Computed values

Cu₃Se₂ [R32]
functional: r2SCAN
lattice constant a: 6.263 Å
lattice constant c: 7.421 Å
density: 6.888 g/cm³
mean distance to the nearest neighbour: 2.458 Å
shortest distance from Se to its first shell of neighbours: 2.458 Å
longest distance from Se to its first shell of neighbours: 2.508 Å
observed: Cu3Se2 (umangite, P-421m): density = 6.604 g/cm³ (X-ray density)

Pd₈W [I4/mmm]
functional: MACE-MPA-0 (machine-learned potential)
formation energy: -0.11 eV per atom

C₁₄H₁₈Cu₂Cl₄N₂ [C2/m]
functional: rVV10
formation energy: -0.22 eV per atom

C₆H₈B₂Te₄ [P1̄]
functional: GLLB-SC
calculated band gap: 2.74 eV

Zn₄PbSe₅ [I4̄m2]
functional: AM05
hole mass (harmonic mean over directions): 0.262 m_e

GaInCd₂Pt₄ [P4/mmm]
functional: PET-MAD-S 1.6 (machine-learned potential)
remark: without LO-TO splitting
highest zone-center phonon: 203 cm⁻¹

CoMoTaTi [Imm2]
functional: SOGGA11
formation energy: -0.12 eV per atom

CuCr4AlSe8 [F-43m]
functional: optB86b-vdW
magnetic moment: 0.85 μB per atom

C₃H₆N₈ [P1̄], biaxially strained by +2% in the (001) plane, cell otherwise fixed
functional: HISS
remark: doubtful
electron effective mass: 3.76 electron masses

Cd₈Mg₂S₆TeSe₃ [Pm]
functional: PBEsol
hole mass (harmonic mean over directions): 0.432 m_e

AlHgZr₂ [P4/mmm]
functional: r2SCAN
volume: 20.1 Å³ per atom

hafnium titanate [Pm]
functional: HSE06
transverse speed of sound in a polycrystal: 3.425 km/s
elastic Debye temperature: 526.3 K